DFT results

With HSE06 on r²SCAN geometries, we obtain for an H atom (neighbours Ga at 1.67 Å (which has 4 O), In at 2.03 Å (5 O); nearest O at 2.49 and 2.50 Å) at an O vacancy holding two H (charge 0; as two H on metals; the missing O was bonded to 2 In, 1 Ga and 1 Zn; nearest metals Ga at 2.1 Å, In at 2.2 Å, Zn at 2.3 Å, In at 2.5 Å and Zn at 3.2 Å) in amorphous InGaZnO4 (a-InGaZnO4) (remark: such values missed their lab check, which had only other elements; a learned potential made the glass) a quadrupole coupling C_Q of ²H of 0.050 MHz and a field-gradient asymmetry η of 0.60.